MACE-MPA-0 (machine-learned potential) run on YAlO3 in I4/mcm finished: energy relative to the Pm-3m structure = -70.09 meV/atom
PBEsol run on SrTiO3 in P4mm (remark: doubtful: it includes the strain energy of another functional's geometry) finished: energy relative to the Pm-3m structure = 0.27 meV/atom
MACE-MPA-0+D3(BJ) (machine-learned potential) run on tetragonal BaTiO3 finished: energy relative to the Pm-3m structure = -4.51 meV/atom
WC run on hexagonal RbCdBr3 in P63mc (remark: doubtful: it includes the strain energy of another functional's geometry) finished: energy relative to the Pm-3m structure = -27.17 meV/atom
PET-OMat-S (machine-learned potential) run on Te in Pm-3m, started as Pmma (remark: doubtful: it includes the strain energy of another functional's geometry) finished: energy relative to the Pm-3m structure = 0.34 meV/atom
r2SCAN run on orthorhombic LiNbO3 in Pna21 (remark: doubtful: it includes the strain energy of another functional's geometry) finished: energy relative to the Pm-3m structure = -165.2 meV/atom
LDA run on tetragonal perovskite SrZrO3 finished: energy relative to the Pm-3m structure = -54.09 meV/atom
LDA run on hexagonal CuHg3 in P63/mmc (remark: doubtful: it includes the strain energy of another functional's geometry) finished: energy relative to the Pm-3m structure = -55.00 meV/atom
PBEsol run on cubic BaZrO3 in Pm-3m, input structure in space group P4mm finished: energy relative to the Pm-3m structure = 0.00 meV/atom
AM05 run on PbHfO3 in Amm2 (remark: doubtful: it includes the strain energy of another functional's geometry) finished: energy relative to the Pm-3m structure = -33.46 meV/atom
PBEsol run on rhombohedral LaAlO3 in R-3c finished: energy relative to the Pm-3m structure = -5.40 meV/atom
PET-OMAD-S (machine-learned potential) run on S in P3221 (remark: doubtful: it includes the strain energy of another functional's geometry) finished: energy relative to the Pm-3m structure = -397.4 meV/atom
PBEsol run on beta-Sn in I41/amd (remark: doubtful) finished: energy relative to the Pm-3m structure = -59.39 meV/atom
PBE run on tetragonal SrSnO3 in P4/mbm finished: energy relative to the Pm-3m structure = -29.84 meV/atom
PET-OMat-S (machine-learned potential) run on Sb in P63/mmc finished: energy relative to the Pm-3m structure = 137.2 meV/atom
LDA run on rhombohedral NaNbO3 in R3c finished: energy relative to the Pm-3m structure = -41.60 meV/atom
PBE run on tetragonal PbSnO3 in P4mm finished: energy relative to the Pm-3m structure = -22.63 meV/atom
RPBE run on rhombohedral AgNbO3 in R3c (remark: doubtful: it includes the strain energy of another functional's geometry) finished: energy relative to the Pm-3m structure = -19.76 meV/atom
WC run on cubic Cr3Ge in Pm-3n (remark: doubtful: it includes the strain energy of another functional's geometry) finished: energy relative to the Pm-3m structure = -281.2 meV/atom
LAK run on orthorhombic Si in Cmcm (remark: doubtful: it includes the strain energy of another functional's geometry) finished: energy relative to the Pm-3m structure = -4.76 meV/atom
revPBE run on tetragonal PbZrO3 in P4mm (remark: doubtful: it includes the strain energy of another functional's geometry) finished: energy relative to the Pm-3m structure = -34.86 meV/atom
BLYP run on Ni3Fe in Fm-3m (remark: doubtful: it includes the strain energy of another functional's geometry) finished: energy relative to the Pm-3m structure = 99.05 meV/atom
PBEsol run on rock-salt PbSe (remark: doubtful: it includes the strain energy of another functional's geometry) finished: energy relative to the Pm-3m structure = -219.2 meV/atom
PW91 run on orthorhombic perovskite KNbO3 (remark: doubtful: it includes the strain energy of another functional's geometry) finished: energy relative to the Pm-3m structure = -9.21 meV/atom